First-principles data

compound	space group	system	theory	remark	mean outward relaxation of the nearest neighbours around the defect [angstrom]	maximum host-atom displacement [angstrom]
Cr5B2Ge	I4/mcm	neutral Ge-on-B antisite, 32-atom cell	r2SCAN	-	0.164	0.296
Li4NbFe3O12	P2	neutral vacant iron site (site 2 of 3), 40-atom simulation cell	r2SCAN	not the ground state	0.221	0.428
MgHfPt2Sb2	Fdd2	neutral hafnium antisite on the platinum site, 24-atom simulation cell	r2SCAN	-	0.104	0.436
NbCuSe2	P63mc	neutral vacant niobium site, 32-atom simulation cell	r2SCAN	-	-0.041	0.329
Mo2VSe2Te4	P3m1	neutral selenium antisite on the tellurium site (site 1 of 4), 36-atom simulation cell	r2SCAN+rVV10	-	-0.052	0.052
ordered Sn0.125Ge0.125Si0.75	P3m1	neutral germanium antisite on the silicon site (site 4 of 6), 32-atom simulation cell	r2SCAN	-	0.034	0.038
La2Pd4GaAs3	P-4m2	neutral arsenic antisite on the palladium site (site 2 of 3), 30-atom simulation cell	r2SCAN	-	0.231	0.398
RbTl2InBr4	P2/m	neutral vacant thallium site (site 2 of 2), 32-atom simulation cell	PBEsol	-	0.037	0.258
AuTlSb	Pna21	neutral thallium antisite on the antimony site (site 2 of 2), 24-atom simulation cell	r2SCAN	-	0.105	0.165
TaRu3B	Pm-3m	neutral vacant tantalum site, 35-atom simulation cell	r2SCAN	-	0.101	0.118
SrAu3Ge	C2/m	neutral Ge vacancy, 30-atom cell	r2SCAN	-	-0.176	0.243
PbHgZn2Te4	Pmm2	neutral Hg-on-Pb antisite, 32-atom cell	r2SCAN	-	-0.225	0.238
HfZrSe3Te	Pm	neutral vacant tellurium site (next to 2 Hf and 1 Zr), 24-atom simulation cell	r2SCAN+D3(BJ)	-	0.032	0.070
Ga3P2As	Cc	neutral As-on-Ga antisite (site 2 of 3), 36-atom cell	r2SCAN	-	0.140	0.172
MgAg3ZnGa	P21/m	neutral zinc antisite on the gallium site, 36-atom simulation cell	r2SCAN	-	-0.022	0.048
TiMo3C2N2	P3m1	neutral vacant molybdenum site (site 1 of 3), 32-atom simulation cell	PBEsol	-	0.087	0.187
V12Pt3As	Pmmm	neutral vacant vanadium site (site 4 of 5), 32-atom simulation cell	r2SCAN	-	-0.016	0.091
CaPtPdGa2	I-4m2	neutral vacant calcium site, 25-atom simulation cell	r2SCAN	-	-0.007	0.095
CaMgZn2Al2	P-3m1	neutral vacant magnesium site, 36-atom simulation cell	r2SCAN	-	-0.089	0.320
Y4InS2	P21/m	neutral vacant yttrium site (4-fold site), 28-atom simulation cell	r2SCAN	-	0.057	0.180
Nb2Mo3N5	P-6m2	neutral Mo vacancy (site 1 of 2), 40-atom cell	r2SCAN	-	0.058	0.133
TiRu3P2	Pmc21	neutral vacant ruthenium site (site 2 of 3), 24-atom simulation cell	r2SCAN	-	-0.066	0.356
Rh5PtAl6	Cmmm	neutral vacant aluminum site (next to 6 Al, 2 Pt and 6 Rh), 36-atom simulation cell	r2SCAN	-	-0.014	0.070
LaRhNiSnAs	P4/nmm	neutral arsenic antisite on the rhodium site, 30-atom simulation cell	r2SCAN	-	0.127	0.350